r²SCAN+D3(BJ)-ATM gives ordered Sr2BO3Br0.5Cl0.5 in P3m1 (remark: without LO-TO splitting) a highest-frequency Γ mode without LO–TO splitting of 1259 cm^-1.
PBEsol predicts that wurtzite MgSe in P63mc has a mean atomic volume of 26 Å³/atom.
vdW-DF-cx predicts that Al2InN3 in Imm2 (biaxial ε_∥ = +0.5%, (010) plane) has a mean atomic volume of 12 Å³/atom.
G0W0+BSE gives ordered Ca2NCl0.5I0.5 in P-6m2 (-3% axial strain in the [11-20] direction) a lowest direct exciton binding energy of 0.640 eV, a lowest bright exciton energy of 3.310 eV and a RI at 589 nm (incl. excitons) of 2.297.